With r²SCAN, we obtain for Hf5Ge3B [P63/mcm, No. 193] a volume of 17.2 Å^3/atom. With r2SCAN+rVV10, we obtain for RbTe4 [Pbcm, No. 57] a volume of 40.4 Å^3/atom. Calculations on Ti3Nd2O8I2 [Pbcn, No. 60] with r2SCAN+rVV10 yield a volume of 16.4 Å^3/atom. With HSE06, we obtain for NaGa5O8 [Cm] a volume of 10.6 Å^3/atom.